[HISS] YFe2O4 (P2/m), Co_Fe, substituted fraction x = 1/8 (remark: doubtful: the cells may differ in a second way, such as a distortion that only some of them made, so their differences needn't come from the stated change): calculated largest spacing between adjacent energy levels near the Fermi level = 2.506 eV, calculated HOMO-LUMO gap = 2.506 eV, largest single-site spin moment (m_max) = 4.122 μB